DFT results

transition-state theory on rev-vdW-DF2//r2SCAN+rVV10 gives the reaction HfCp(NMe2)3 → C11H22HfN3* + H* (by C-H scission; HfCp(NMe2)3 = (cyclopentadienyl)tris(dimethylamido)hafnium) at a full inhibitor layer of hexanethiol (bound by HexSH → C6H13S* + ½ H2; 5.7 per nm²), less one molecule per cell, on clean Ru(0001) (supercell area 1.57 nm², p_gas = 10 Pa) (remark: not checked against measurements; from a constrained structure, not a true saddle; the final products' energy is unknown; with estimated vibrations) a log10 of the site-normalised net rate (s⁻¹) at 150 °C, parallel reactions not considered of -60.9, a log10 of the site-normalised net rate (s⁻¹) at 250 °C, parallel reactions not considered of -50.6 and a log10 of the site-normalised net rate (s⁻¹) at 350 °C, parallel reactions not considered of -43.6.
transition-state theory on rev-vdW-DF2//r2SCAN+rVV10 gives the reaction [C4H9S]* + Ru(tmm)(CO)3 → [C4H9S]Ru(tmm)(CO)2* + CO (Ru(tmm)(CO)3 = tricarbonyl(trimethylenemethane)ruthenium) at a full inhibitor layer of butanethiol (bound by BuSH → C4H9S* + ½ H2; 6.1 per nm²) on clean Co(0001) (supercell area 1.47 nm², p_gas = 10 Pa) (remark: not checked against measurements; from a constrained structure, not a true saddle; the final products' energy is unknown; with estimated vibrations) a log10 of the site-normalised net rate (s⁻¹) at 150 °C, parallel reactions not considered of -91.0, a log10 of the site-normalised net rate (s⁻¹) at 250 °C, parallel reactions not considered of -73.9 and a log10 of the site-normalised net rate (s⁻¹) at 350 °C, parallel reactions not considered of -62.2.
transition-state theory on HSE06-D3(BJ)//r2SCAN+rVV10 gives the reaction [C2H3O2]* + Hf(MeCp)2Me2 → Me* + [C2H3O2]Hf(MeCp)2Me* (Hf(MeCp)2Me2 = dimethylbis(methylcyclopentadienyl)hafnium) at a full inhibitor layer of acetic acid (bound by AcOH + OH* → C2H3O2* + H2O; 6.7 per nm²), less one molecule per cell, on amorphous HfO2 with 6.7 OH per nm² (1.19 nm² cell, gas at 10 Pa) (remark: not checked against measurements; one patch of a glass that a learned potential made; the product can fall back, so it assumes a further step that takes 1 s; with estimated vibrations) a log10 of the site-normalised net rate (s⁻¹) at 150 °C, parallel reactions not considered of -21.6, a log10 of the site-normalised net rate (s⁻¹) at 250 °C, parallel reactions not considered of -20.4 and a log10 of the site-normalised net rate (s⁻¹) at 350 °C, parallel reactions not considered of -19.5.
transition-state theory on optB88-vdW//r2SCAN+rVV10 gives the reaction O-H* + MoCl5 → O-MoCl4* + HCl at a full inhibitor layer of trimethoxy(propyl)silane (bound by Si(nPr)(OMe)3 + H* → SiC5H13O2* + CH4O; 1.8 per nm²) on TiN(111) + 1 ML O (next-layer N sites) + 1/3 ML H (on O) (supercell area 1.62 nm², p_gas = 10 Pa) (remark: not checked against measurements; each molecule is taken to wait as the bound ion; from a constrained structure, not a true saddle; the adsorbed precursor is ionized, so this holds only at about one per cell; with estimated vibrations) a log10 of the site-normalised net rate (s⁻¹) at 250 °C, parallel reactions not considered of 4.0, a log10 of the site-normalised net rate (s⁻¹) at 400 °C, parallel reactions not considered of 4.1 and a log10 of the site-normalised net rate (s⁻¹) at 550 °C, parallel reactions not considered of 4.0.
transition-state theory on r2SCAN+rVV10 predicts that the reaction N-H* + HfCl4 → N-HfCl3* + HCl at a full inhibitor layer of acetic acid (bound by AcOH + NH2* → C2H3O2* + NH3; 4.3 per nm²) on amorphous Si3N4 with 4.3 NH2 and 4.3 NH per nm² (1.16 nm² cell, gas at 10 Pa) (remark: not checked against measurements; its edge-sharing tetrahedra may be unusually reactive; one patch of a glass that a learned potential made; the slab has a lower form; with estimated vibrations) has a log10 of the site-normalised net rate (s⁻¹) at 150 °C, parallel reactions not considered of -12.8, a log10 of the site-normalised net rate (s⁻¹) at 250 °C, parallel reactions not considered of -7.8 and a log10 of the site-normalised net rate (s⁻¹) at 350 °C, parallel reactions not considered of -4.4.
transition-state theory on HSE06-D3(BJ)//r2SCAN+rVV10 gives the reaction Ru(cymene)(chd) → Ru(cymene)* + chd (Ru(cymene)(chd) = (1,3-cyclohexadiene)(p-cymene)ruthenium) on amorphous Al2O3 with 7.2 OH per nm² (1.11 nm² cell, gas at 10 Pa) (remark: r2SCAN+rVV10 missed its lab check on sticking probabilities; a lower path may exist; crowded by its periodic images; includes a surface proton's move; one patch of a glass that a learned potential made; other bonds change too; the adsorbed product is no minimum; the products lie above the transition state; the saddle may be that of another motion; the slab has a lower form; with estimated vibrations) a log10 of the site-normalised net rate (s⁻¹) at 150 °C, parallel reactions not considered of -28.5, a log10 of the site-normalised net rate (s⁻¹) at 250 °C, parallel reactions not considered of -22.2, a log10 of the site-normalised net rate (s⁻¹) at 350 °C, parallel reactions not considered of -18.6 and a log10 of the site-normalised net rate (s⁻¹) at 450 °C, parallel reactions not considered of -16.1.
transition-state theory on rev-vdW-DF2//r2SCAN+rVV10 predicts that the reaction [C6H6N]* + HfCp2Cl2 → Cl* + [C6H6N]Hf(C5H5)2Cl (HfCp2Cl2 = dichlorobis(cyclopentadienyl)hafnium) at a full inhibitor layer of aniline (bound by aniline → C6H6N* + ½ H2; 5.4 per nm²), less one molecule per cell, on bare Cu(111) (1.48 nm² cell, gas at 10 Pa) (remark: not checked against measurements; a surface atom is drawn up, over an unknown barrier; an inhibitor lifts off the surface, over an unknown barrier; an unconfirmed saddle; with estimated vibrations) has a log10 of the site-normalised net rate (s⁻¹) at 150 °C, parallel reactions not considered of -21.3, a log10 of the site-normalised net rate (s⁻¹) at 250 °C, parallel reactions not considered of -17.4 and a log10 of the site-normalised net rate (s⁻¹) at 350 °C, parallel reactions not considered of -14.8.
transition-state theory on rev-vdW-DF2//r2SCAN+rVV10 predicts that the reaction Hf(NMe2)4 → Hf(NMe2)3* + NMe2* (Hf(NMe2)4 = tetrakis(dimethylamido)hafnium) at a full inhibitor layer of aniline (bound by aniline + OH* → C6H6N* + H2O; 4.2 per nm²), less one molecule per cell, on Cu2O(100) with 5.6 bridging OH per nm² (a model of copper's native oxide) (1.43 nm² cell, gas at 10 Pa) (remark: not checked against measurements; a product has no bond to the surface, and might desorb; a surface atom is drawn up, over an unknown barrier; from a constrained structure, not a true saddle; the product can fall back, so it assumes a further step that takes 1 s; the top may be a constrained point on the way into the layer; with estimated vibrations) has a log10 of the site-normalised net rate (s⁻¹) at 150 °C, parallel reactions not considered of -26.3, a log10 of the site-normalised net rate (s⁻¹) at 250 °C, parallel reactions not considered of -22.5 and a log10 of the site-normalised net rate (s⁻¹) at 350 °C, parallel reactions not considered of -19.9.
transition-state theory on rev-vdW-DF2//r2SCAN+rVV10 gives the reaction AlMe3 → C3H8Al* + H* (by C-H scission; AlMe3 = trimethylaluminium) at a full inhibitor layer of acetic acid (bound by AcOH → C2H3O2* + ½ H2; 7.4 per nm²) on clean W(110) (supercell area 1.48 nm², p_gas = 10 Pa) (remark: not checked against measurements; assumes that the H is carried off; the inhibitors move aside, over an unknown barrier; with estimated vibrations) a log10 of the site-normalised net rate (s⁻¹) at 150 °C, parallel reactions not considered of -33.3, a log10 of the site-normalised net rate (s⁻¹) at 250 °C, parallel reactions not considered of -27.3 and a log10 of the site-normalised net rate (s⁻¹) at 350 °C, parallel reactions not considered of -23.2.
transition-state theory on r2SCAN+rVV10 predicts that the reaction Ru(chd)(CO)3 → Ru(chd)(CO)2* + CO (Ru(chd)(CO)3 = tricarbonyl(1,3-cyclohexadiene)ruthenium) at a full inhibitor layer of bis(dimethylamino)dimethylsilane (bound by SiMe2(NMe2)2 + H* → SiC4H12N* + C2H7N; 0.7 per nm²) on methylated amorphous SiO2 with 2.8 Si-CH3/nm² and 1.4 OH/nm² (model of SiOCH) (supercell area 1.45 nm², p_gas = 10 Pa) (remark: not checked against measurements; a spectator ligand has slipped on or left its metal; from a constrained structure, not a true saddle; one patch of a glass that a learned potential made; the constraint may raise the top; the slab may have a lower form; the true top may be higher; with estimated vibrations) has a log10 of the site-normalised net rate (s⁻¹) at 150 °C, parallel reactions not considered of -23.0, a log10 of the site-normalised net rate (s⁻¹) at 250 °C, parallel reactions not considered of -18.9 and a log10 of the site-normalised net rate (s⁻¹) at 350 °C, parallel reactions not considered of -16.1.
transition-state theory on optB88-vdW//r2SCAN+rVV10 gives the reaction Mo(CO)6 → Mo(CO)5* + CO* at a full inhibitor layer of pivalic acid (bound by tBuCOOH → C5H9O* + O* + ½ H2; 2.6 per nm²), less one molecule per cell, on clean Mo(110) (supercell area 1.54 nm², p_gas = 10 Pa) (remark: not checked against measurements; with estimated vibrations) a log10 of the site-normalised net rate (s⁻¹) at 150 °C, parallel reactions not considered of 4.2, a log10 of the site-normalised net rate (s⁻¹) at 250 °C, parallel reactions not considered of 4.2 and a log10 of the site-normalised net rate (s⁻¹) at 350 °C, parallel reactions not considered of 4.1.
transition-state theory on optB88-vdW//r2SCAN+rVV10 predicts that the reaction O-H* + HfCl4 → O-HfCl3* + HCl at a full inhibitor layer of bis(dimethylamino)dimethylsilane (bound by SiMe2(NMe2)2 + H* → SiC4H12N* + C2H7N; 2.0 per nm²), less one molecule per cell, on amorphous TiO2 with 4.1 OH per nm² (1.46 nm² cell, gas at 10 Pa) (remark: not checked against measurements; from a constrained structure, not a true saddle; one patch of a glass that a learned potential made; with estimated vibrations) has a log10 of the site-normalised net rate (s⁻¹) at 150 °C, parallel reactions not considered of 4.2, a log10 of the site-normalised net rate (s⁻¹) at 250 °C, parallel reactions not considered of 4.1 and a log10 of the site-normalised net rate (s⁻¹) at 350 °C, parallel reactions not considered of 4.1.
transition-state theory on HSE06-D3(BJ)//r2SCAN+rVV10 gives the reaction Hf(NMe2)4 → HfC8H24N4(H2)* (in which the surface's O-H bond parts, with what it took from the surface in brackets; Hf(NMe2)4 = tetrakis(dimethylamido)hafnium) at a full inhibitor layer of trimethoxy(propyl)silane (bound by Si(nPr)(OMe)3 + H* → SiC5H13O2* + CH4O; 1.6 per nm²) on amorphous Ta2O5 with 4.7 OH per nm² (1.27 nm² cell, gas at 10 Pa) (remark: not checked against measurements; from a constrained structure, not a true saddle; one patch of a glass that a learned potential made; the product can fall back, so it assumes a further step that takes 1 s; the slab has a lower form; the top may be a constrained point on the way into the layer; with estimated vibrations) a log10 of the site-normalised net rate (s⁻¹) at 150 °C, parallel reactions not considered of -12.8, a log10 of the site-normalised net rate (s⁻¹) at 250 °C, parallel reactions not considered of -14.1 and a log10 of the site-normalised net rate (s⁻¹) at 350 °C, parallel reactions not considered of -15.0.
transition-state theory on HSE06-D3(BJ)//r2SCAN+rVV10 predicts that the reaction B2H6 → B2H5* + H* (opening one of the surface's Si-Si bonds) on Si(110), with one H on each top Si atom (1.25 nm² cell, gas at 10 Pa) (remark: r2SCAN+rVV10 missed its lab check on sticking probabilities; with estimated vibrations) has a log10 of the site-normalised net rate (s⁻¹) at 150 °C, parallel reactions not considered of -27.9, a log10 of the site-normalised net rate (s⁻¹) at 250 °C, parallel reactions not considered of -22.2, a log10 of the site-normalised net rate (s⁻¹) at 350 °C, parallel reactions not considered of -18.4 and a log10 of the site-normalised net rate (s⁻¹) at 450 °C, parallel reactions not considered of -15.7.
transition-state theory on optB88-vdW//r2SCAN+rVV10 gives the reaction MoO2Cl2 → MoOCl2* + O* at a full inhibitor layer of aniline (bound by aniline → C6H6N* + H*; 4.5 per nm²) on bare C54-TiSi2(001) (1.57 nm² cell, gas at 10 Pa) (remark: not checked against measurements; from a constrained structure, not a true saddle; the product can fall back, so it assumes a further step that takes 1 s; the slab has a lower form; the top may be a constrained point on the way into the layer; with estimated vibrations) a log10 of the site-normalised net rate (s⁻¹) at 250 °C, parallel reactions not considered of -10.2, a log10 of the site-normalised net rate (s⁻¹) at 400 °C, parallel reactions not considered of -8.5 and a log10 of the site-normalised net rate (s⁻¹) at 550 °C, parallel reactions not considered of -9.4.